First-principles data

Formula	Symmetry	Case	Functional	Remark	Result
bare W(110) surface	-	surface W atom (bonded to 10 W, and to 2 C of the adsorbate; 0.1 Å below the adsorbate-free surface's top heavy atom) beside intact adsorbed hexafluorobutadiene, coverage 0.88 per nm²	r²SCAN on r²SCAN+rVV10 geometries	at best metastable, as a reacted form is lower	Bader charge of W (ground state) 0.23 e; Bader charge of W (with the core hole, counting its charge) -0.37 e
the gas-phase ligand exchange Co(acac)2 + SiCl4 → Co(acac)Cl + SiCl3OC(CH3)(CHC(CH3)(O))	-	acac: acetylacetonate	ωB97M-V//ωB97X-D3(BJ)	-	Eckart tunneling factor at the highest transition state (100 °C) 1; Eckart tunneling factor at the highest transition state (200 °C) 1; Eckart tunneling factor at the highest transition state (300 °C) 1; Eckart tunneling factor at the highest transition state (400 °C) 1
hydroxylated hexagonal La2O3(0001) (10.0 OH/nm²)	-	surface O atom (bonded to H and 2 La, and to Si of the adsorbate; donating an H bond to Cl; 0.3 Å above the adsorbate-free surface's top heavy atom; one of 2 alike) beside reacted SiH2Cl2 (split into SiH2 (on O) and 2 × Cl (on La)), coverage 0.83 per nm²	PBEsol ΔSCF on r²SCAN+rVV10 geometries	its lab check passed, but had no case like this; one of several forms of this termination; the surface is metastable, as it has a lower form; the substrate's O line converged slowly; other products may be lower; a little less sure, as it converged slowly	core-level O 1s binding-energy shift (relative to the substrate's own line) 4.12 eV
bare Cu(100)	-	ordered monolayer of the phosphonic acid C11H26NO3P (R-PO(OH)2 → RPO3H* + ½ H2, R = 11-aminoundecyl), 5.26 molecules per nm², 2 per cell	BEEF-vdW on rev-vdW-DF2 geometries	not checked against measurements	work function of the uncoated surface 4.73 eV
hexagonal IrAl3	No. 194	decohesion between adjacent (11-20) planes, Na3As-type structure, cut between atomic planes 2.13 Å apart, with Ir and Al outermost on both sides	r²SCAN+rVV10 on r²SCAN geometries	not checked against measurements	relaxed work of separation (both faces together, in the 1×1 cell) 3.06 J/m²; rigid work of separation (both faces together, unrelaxed) 3.55 J/m²; peak traction (in rigid separation, estimated at r2SCAN's peak opening) 26.0 GPa
clean iridium (111) surface	-	ordered monolayer of the carboxylic acid C12H25NO2 (R-COOH → RCOO* + ½ H2, R = 11-aminoundecyl), 4.49 molecules per nm², 2 per cell	optB88-vdW on rev-vdW-DF2 geometries	not checked against measurements; noisy by about 0.05 eV	work function of the uncoated surface 5.77 eV
AlN(10-10) with NH2 on every surface Al and H on every surface N, one per atom	-	reaction N-H* + N-Ta(NH2)4* → (N)2Ta(NH2)3* + NH3 (condensation; following N-H* + TaCl5 → N-TaCl4* + HCl and then N-TaCl4* + NH3 → N-TaCl3(NH2)* + HCl and then N-TaCl3(NH2)* + NH3 → N-TaCl2(NH2)2* + HCl and then N-TaCl2(NH2)2* + NH3 → N-TaCl(NH2)3* + HCl and then N-TaCl(NH2)3* + NH3 → N-Ta(NH2)4* + HCl; the grafted Ta is bonded to one N of the surface), 0.93 nm² cell	r²SCAN+rVV10	not checked against measurements; a surface group had already gained or lost an atom, unlike in the equation; the starting fragment isn't quite the equation's	desorption energy of the gaseous product 1.05 eV
amorphous HfO2 surface at a coverage of 6.7 OH per nm²	-	surface O atom (bonded to 3 Hf; 3.9 Å below the adsorbate-free surface's top heavy atom) beside reacted GeCl4 (split into Cl3Ge (on O) and Cl (on Hf)), coverage 0.84 per nm²	PBEsol ΔSCF on r²SCAN+rVV10 geometries	its lab check passed, but had no case like this; one small patch, and a learned potential made the glass; other products may be lower	core-level O 1s binding energy (from the vacuum level of the adsorbate-free surface, calibrated to one measured line) 534.33 eV; core-level O 1s binding-energy shift (relative to the substrate's own line) -0.18 eV
a free-standing (001) film of 6 cation layers cut from polar orthorhombic (Pca21) ZrO2	-	polar axis c, 1×2 cell, with 2 × (OH⁻ added on the positive face and H⁺ added on the negative face), doped with 1 Ba for Zr and 1 O vacancy per 53 Å² cell, dopants in the middle layers	PBEsol on r²SCAN+rVV10 geometries	not checked against measurements; sensitive to the arrangement of H; its sign can depend on which middle layer the dopants took	change on doping in the vacuum-level step (polarization's positive face minus polarization's negative face) -0.27 eV
InGaZnO4 quenched into the amorphous state at 270 K ps⁻¹	-	O atom (neighbours Ga at 1.85 Å (which has 4 O), Ga at 2.01 Å (5 O), In at 2.08 Å (5 O)), defect-free, quenched sample 8, 1 eV broadening, energy scale calibrated to ZnO's measured peak	LAK with a full core hole on r²SCAN geometries	not checked against measurements; a learned potential made the glass	peak cross-section of the O K-edge absorption (1st of 2 peaks) 1.30 Mb; peak cross-section of the O K-edge absorption (2nd of 2 peaks) 0.43 Mb
CH3O on F/Ru(0001) at an F precoverage of 11.8 atoms/nm²	-	1.02 nm² cell	r²SCAN+rVV10//rev-vdW-DF2	the same calculation in rev-vdW-DF2 missed its lab check on clean surfaces	formation energy (against CH4(g), H2O(g) and H2(g)) 0.56 eV; change in adsorption energy from the clean surface (positive if weaker) 0.24 eV
amorphous In-Ga oxide (In:Ga = 2:1)	-	O atom (bonded to 1 In and 2 Ga at 1.84 to 2.04 Å), defect-free, quenched sample 6	DFT (r2SCAN)	such values missed their lab check; a learned potential made the glass	quadrupole coupling C_Q of ¹⁷O 5.40 MHz; field-gradient asymmetry η 0.16